Formula, Symmetry, Case, Method, Remark, Result
ordered Hf0.5Zr0.5O2, P-1, "Au-on-Hf substitution, alloy with ordered site occupancies", HSE06 hybrid DFT, -, "distance from the Au atom to its nearest neighbour, O (charge +1) 1.95 Å; displacement of the Au atom from the lattice site (charge +1) 0.29 Å; distance from the Au atom to its nearest neighbour, O (charge -1) 1.94 Å; displacement of the Au atom from the lattice site (charge -1) 0.80 Å; distance from the Au atom to its nearest neighbour, O (charge -2) 2.05 Å; displacement of the Au atom from the lattice site (charge -2) 0.69 Å"
rutile TiO2, -, interstitial Au, HSE06 hybrid DFT, this charge state isn't settled, "distance from the Au atom to its nearest neighbour, O (charge +5) 1.93 Å; distance from the Au atom to its nearest neighbour, O (charge +3) 1.93 Å; distance from the Au atom to its nearest neighbour, O (charge +1) 1.97 Å"
alpha-NbO2, -, interstitial Au, HSE06 hybrid DFT, this charge state isn't settled, "distance from the Au atom to its nearest neighbour, O (charge +3) 2.01 Å; distance from the Au atom to its nearest neighbour, O (charge +2) 1.99 Å; distance from the Au atom to its nearest neighbour, O (charge +1) 2.00 Å"
cuprite Cu2O, -, interstitial Au, DD-RSH-CAM, this charge state isn't settled, "distance from the Au atom to its nearest neighbour, O (charge +1) 2.39 Å"